DFT results

Calculations on silver diffusion via vacancies in cubic RuSi [Pm-3m, No. 221] (occupying the Ru lattice site, associated with a missing Ru atom) with RPBE on r2SCAN geometries (remark: the same calculation in r2SCAN missed its lab check; may not be converged with the cell's size; an upper bound) yield an activation energy of diffusion at a fixed vacancy concentration of 3.06 eV.
Calculations on zinc diffusion via vacancies in hexagonal WC [P-6m2, No. 187] (occupying the W lattice site, associated with a missing W atom) with RPBE on r2SCAN geometries (remark: the same calculation in r2SCAN missed its lab check) yield an activation energy of diffusion at a fixed vacancy concentration of 2.49 eV.
Calculations on bismuth diffusion via vacancies in trigonal Ni2Al3 [P-3m1, No. 164] (occupying the Al lattice site, associated with a missing Al atom) with optB86b-vdW on r2SCAN geometries (remark: the same calculation in r2SCAN missed its lab check; an upper bound) yield an activation energy of diffusion at a fixed vacancy concentration of 0.47 eV.